DFT results

Q: What does HSE06 (partly with r²SCAN force constants) + T-matrix and Boltzmann transport give for P on Al's site in zinc-blende AlAs (F-43m) (neutral, 1e20 defects/cm³) (remark: the same calculation in r2SCAN missed its lab check; from a small supercell, whose images affect the defect strongly; the force constants are rough)?
A: The mean phonon-defect scattering rate from the force-constant change alone (0.5 THz) is 0.34 ns⁻¹, the mean phonon-defect scattering rate from the force-constant change alone (1 THz) is 8.7 ns⁻¹, the mean phonon-defect scattering rate from the force-constant change alone (1.5 THz) is 140 ns⁻¹, the mean phonon-defect scattering rate from the force-constant change alone (2 THz) is 220 ns⁻¹, the mean phonon-defect scattering rate from the force-constant change alone (3 THz) is 68 ns⁻¹ and the mean phonon-defect scattering rate from the force-constant change alone (4 THz) is 53 ns⁻¹.